DFT results

- reaction SiH3Cl* → SiH2Cl* + H* on Si-terminated IrSi(011) (axes b < a < c) precovered with 2.5 CH2CHCH2 per nm², surface cell area 1.57 nm²: harmonic transition-state theory on RPBE//rev-vdW-DF2 (remark: the layer rearranges into a higher form than its reference, and a lower one may exist; DFT didn't follow the whole path; the reactant is unbound in this method, so this means little) log10 kf(200 °C) in s⁻¹ 0.9, log10 kf(300 °C) in s⁻¹ 2.7, log10 kf(400 °C) in s⁻¹ 4.0
- amorphous oxide of In and Ga in the atomic ratio 3:1, In atom (bonded to 5 O; 3.51 Å from the defect) at an O vacancy holding two H (charge +2; as one H on metal and a hydroxyl; the missing O was bonded to 2 In and 2 Ga; nearest metals Ga at 1.8 Å, In at 2.4 Å, Ga at 2.4 Å, In at 2.4 Å and Ga at 3.4 Å): r2SCAN meta-GGA (remark: not checked against measurements; a learned potential made the glass; without the cell's charged background, about 0.2 eV higher per unit of positive charge; with the core hole its sign may differ) initial-state In 1s core-level shift (CLS) from the mean In binding energy in the defect-free film 0.48 eV, initial-state In 1s core-level binding energy shift relative to the same atom in the defect-free structure 0.09 eV
- an α-In2Se3-type monolayer of AlGaSe3 (Se-Al-Se-Ga-Se from the bottom), relaxed from a polar start, fourfold metal below and sixfold above: HSE06 on r²SCAN+rVV10 geometries (remark: not checked against measurements; another form is lower than the polar one) out-of-plane polarization P_2D (positive upward) -12.70 pC/m, electrostatic potential step ΔV (upper minus lower vacuum) -1.435 V
- C diffusion along the Σ13 symmetric tilt grain boundary of bcc Mo with boundary plane (431) and tilt axis [-111]: r2SCAN meta-GGA (remark: this method missed its lab check) activation energy for diffusion along [-111] (including any defect formation energy) 0.63 eV, activation energy for diffusion along [2-57] (including any defect formation energy) 1.71 eV, activation energy in the easiest direction minus the bulk value -0.69 eV, ΔQ + E_seg for the direction of lowest activation energy, with ΔQ = Qgb − Q_bulk -2.46 eV
- cubic ZrN (Fm-3m), pure shear stress on the (001) plane in the [100] direction: r2SCAN meta-GGA shear modulus G at small strain 126 GPa
- elementary step SiH2I2* → SiH2I* + I* on the Si termination of TaSi2(10-12) at 7.9 nm⁻² Br precoverage, surface cell area 1.53 nm²: optB88-vdW//rev-vdW-DF2 (remark: the same calculation in rev-vdW-DF2 missed its lab check on clean surfaces' barriers; the layer has a lower arrangement that the search missed; the surface itself rearranges; the layer rearranges into a higher form than its reference, and a lower one may exist; may include a further rebuilding of the surface; only an estimate, as no saddle converged) transition-state energy referenced to the vapor-phase reactant 2.06 eV
- 4H-SiC, P_C-C_i pair, at a hexagonal (h) C lattice site, total spin moment 0 μB in the +3 charge state and 1 μB in the +2 charge state, a metastable rather than ground state in the +2 charge state: HSE06 hybrid DFT (remark: it has rearranged away from the named sites; the pair isn't bound at some charges) (3+/2+) thermodynamic transition level above the valence band edge 1.71 eV, (3+/2+) thermodynamic transition level below the conduction band edge 1.43 eV
- Mn at the coincidence interface of Rh(111) with O-terminated α-quartz SiO2(0001), one solute atom per 0.81 nm², matched at 13:4 surface cells, rotated by 13.9°, SiO2 strained by -1.5% and -1.5%: r2SCAN meta-GGA (remark: not checked against measurements; an idealized interface, with no sites tried inside the SiO2) minimum segregation energy over all sites, relative to a substitutional site in bulk Rh (negative if bound) -1.67 eV
- β-Si3N4(0001) with F and NH coverages of 6.0 and 6.0 nm⁻², etch step (*N)2SiF2 + COF2(g) → (*N)SiF3 + *N(COF) (COF2 breaking the Si-N back bond; once the site has reacted with 1 HF; the site also has a dative bond to *NH2), 1.50 nm² surface cell: r²SCAN+rVV10 (remark: charges from the smooth valence density) total Bader charge Q of the gas-derived atoms in the TS structure -0.42 e, net Bader charge on the atoms originating from the gas, with the products adsorbed -0.56 e
- Ge(111) with each topmost Ge atom capped by a single H, band of the rock of CH3 bonded to N (the 2nd highest in wavenumber of 3 such; 3 modes per cell) at the reacting site after the step Ge-H* + Hf(NMe2)4 → Ge-Hf(NMe2)3* + HNMe2, cell area 1.2 nm²: rev-vdW-DF2 (remark: the product may have lower forms) ω_harm (intensity-weighted mean) 1112 cm⁻¹
- HfZrO4 (Pc), La_Zr-Ti_Hf pair, polar orthorhombic phase, Hf and Zr in alternate (001) planes, charge 0, spin 1/2, about C1 symmetry, nucleus: Hf with 7 O at 2.01 to 2.32 Å, 2.14 Å from the atom with the most spin: HSE06 hybrid DFT (remark: a lower, rearranged state exists; the isotropic part lacks core polarization) principal component of A(¹⁷⁷Hf) with the smallest absolute value 1.19 MHz, intermediate-magnitude principal value of the ¹⁷⁷Hf hyperfine tensor -5.50 MHz, ¹⁷⁷Hf HFC principal value Aii (greatest in magnitude) -5.96 MHz
- isolated Ag adatom at the A-type step (square microfacet) of Rh(111): transition-state theory on PBEsol (remark: the same calculation in r2SCAN+rVV10 missed its lab check on barriers; only a scale, as the barrier is under 3 kT) rate constant k(100 °C) per path for terrace hops 7.9e+10 s⁻¹, rate constant k(250 °C) per path for terrace hops 1.8e+11 s⁻¹, rate constant k(400 °C) per path for terrace hops 2.8e+11 s⁻¹